Computed values

Na2CaGeCl6 (R3, #146), biaxially strained by -2.25% in the (0001) plane / DD-PBE0 / computed E_g (direct): 6.314 eV
Ti2TaPd3Ge3 (Amm2, #38) / DFT-r2SCAN (remark: doubtful) / ρ(300 K): 82.0 micro-ohm cm